[r2SCAN+rVV10] hydroxylated α-cristobalite SiO₂(101) (single silanols, 4.9 OH/nm²), band of the Hf-S stretch of SH bonded to Hf (mixed with the torsion of SH bonded to Hf; one mode per cell) at the reacting site after the step O-HfBr3* + H2S → O-HfBr2(SH)* + HBr (earlier: HfBr4 binds at O-H and loses Br as HBr), supercell cross-section 1.6 nm² (remark: such values missed their lab check in r2SCAN+rVV10; the product may have lower forms; less sure, as it couples to atoms that were held): harmonic wavenumber = 338 cm-1, harmonic wavenumber with D in place of H = 328 cm-1
[r2SCAN meta-GGA] zinc blende InP (F4̄3m), N(P)–O(P), charge +1, Cs symmetry, local vibrational mode: the 5th highest of 6, shared by the defect's N and O (remark: the structure may be metastable in r2SCAN): harmonic wavenumber = 389 cm-1, harmonic wavenumber (¹⁵N in place of ¹⁴N at the defect's N) = 381 cm-1, harmonic wavenumber (¹⁸O in place of ¹⁶O at the defect's O) = 371 cm-1